With r2SCAN meta-GGA, we obtain for the (311̄) surface plane of monoclinic TiScN₂ in C2/m a surface energy σ of 1.39 J/m².
Calculations on Ag2SnSe2S in Cmc21 with r2SCAN+rVV10 yield an electron effective mass m* of 0.08 m_0.
With r2SCAN meta-GGA, we obtain for Ta4Ru in R-3m an average volume per atom of 16.9 Å^3/atom.
With r2SCAN, by a search for non-collinear orders, we obtain for antiperovskite Mn3CuN in Pm-3m a total magnetization from a noncollinear calculation of 6.29 μB per formula unit.
With r2SCAN meta-GGA, we obtain for the (112) surface of Al2S3 in I41/amd a surface energy σ of 0.42 J/m².
With r2SCAN+rVV10, we obtain for tetragonal YTe₂ in P4/nmm a ρ_calc of 6.56 g/cm³, a formation energy with respect to competing phases of 45 meV atom⁻¹, an E_coh per atom of 4.47 eV per atom and a DOS at the Fermi level of 0.16 per eV per atom.
Calculations on chalcopyrite lithium gallium ditelluride with HSE06+D3 yield a net magnetization of 0.00 μB/atom.
With r2SCAN, of the electrons alone, at long wavelengths, we obtain for monoclinic SnTi₃O₈ in P2 a refractive index anisotropy (Δn) of 0.170 and an index of refraction of 2.425.
With r2SCAN+rVV10, we obtain for monoclinic Ga₄Se₃S₂ in C2/m a ρ_calc of 5.36 g/cm³, a formation energy with respect to competing phases of 196 meV atom⁻¹, an E_coh per atom of 3.47 eV per atom and a DOS at the Fermi level of 0.18 per eV per atom.
With r2SCAN meta-GGA, we obtain for the (111) surface of Sr2CuGa7 in P-4m2 a surface energy σ of 0.88 J/m².
Calculations on triclinic CoAgPO₄ in P1̄ with r2SCAN+U yield a shear modulus of 34 GPa and an elastic modulus of 91 GPa.
With r2SCAN+rVV10, we obtain for BaCoRuP2 in I-4m2 a ρ_calc of 6.41 g/cm³, a formation energy with respect to competing phases of 5 meV atom⁻¹, an E_coh per atom of 5.16 eV per atom and a DOS at the Fermi level of 0.33 per eV per atom.
With r2SCAN+U, we obtain for the (011̄2) surface plane of delafossite copper indium oxide in R3̄m a surface energy σ of 0.81 J/m².
Calculations on orthorhombic Tb₂CN₃Br in Cmmm with HSE06 hybrid DFT (remark: 4f levels left out) yield a computed smallest valence-to-conduction band separation at the same k-point of 3.54 eV.
Calculations on rock-salt ZrN in Fm-3m with G0W0 from r2SCAN yield an excited-electron lifetime at 2 eV from one-shot GW of 7.7 fs, a G0W0 electron inelastic scattering length at 2 eV of 7.2 nm, a G0W0 electron inelastic scattering length at 5 eV of 1.6 nm, a G0W0 hole lifetime at 2 eV of 6.2 fs and a hot-hole inelastic mean free path λh at 2 eV from one-shot GW of 5.7 nm.
With r2SCAN meta-GGA, we obtain for delafossite RhCuO₂ a shear modulus of 49 GPa and an elastic modulus of 134 GPa.
Calculations on HfTi3C4 in R-3m with r2SCAN meta-GGA yield a net magnetization of 0.00 μB/atom.
With r2SCAN meta-GGA, we obtain for PbBi2S4 in Pnma an E_f of -0.50 eV per atom.
With r2SCAN+D4, we obtain for monoclinic V₂O₅ (vanadia) in C2/m a maximum M2 (longitudinal acoustic mode) of 90.89 10⁻¹⁵ s³/kg, a maximum Brillouin figure of merit n⁷p²/(ρv) of 1441.6 10⁻⁹ m² s/kg, a dn_avg/dP of 36.31 10⁻³ per GPa and a largest stress-optical coefficient of 25.9 per TPa.
With r2SCAN+U, we obtain for monoclinic Ni₄ZnO₅ in C2/m an average linear thermal expansivity at T = 300 K from a full QHA calculation with r2SCAN+U of 10.7 10⁻⁶/K and a r²SCAN+U fraction of the positive part of CTE(300 K) compensated by modes with γi < 0 of 0.00 %.
Calculations on Y2PS in R-3m (spin-orbit: if heavy) with r2SCAN with the coupling to phonons yield a linear specific heat coefficient γel (r2SCAN, incl. any SOC correction) of 3.79 mJ/(mol K²).
Calculations on cubic Ta₃HfN₄ in Pm3̄m with r2SCAN meta-GGA yield a shear modulus of 140 GPa and an elastic modulus of 367 GPa.
Calculations on orthorhombic Cd₂MgO₃ in Cmc2₁ (temperature: 300) with HSE06 hybrid DFT yield a BTE-calculated κ_latt in the direction of easiest heat flow at 300 K (DFT-HSE06) of 13.22 W m-1 K-1, a HSE06-BTE average κ_lat at 300 K with no isotope scattering of 11.41 W m-1 K-1, a 4ph share of the total scattering rate of heat-carrying phonons at 300 K (HSE06 phonon BTE) of 7.7 %, a phonon mean free path at 50% cumulative lattice thermal conductivity at 300 K (BTE, HSE06) of 110.9 nm, a κph(300 K) along a from HSE06 Boltzmann transport calculations of 9.08 W m-1 K-1 and a b-axis lattice thermal conductivity at 300 K (HSE06, phonon BTE) of 10.91 W m-1 K-1.
With strained cells' levels (r2SCAN, without spin-orbit coupling), we obtain for LiGaSi in F-43m a conduction-band deformation potential of 3.6 eV.